DFT results

Q: What does LC-ωPBE give for Li2SrCrO4 [I-42m]?
A: The incompressibility is 91 GPa.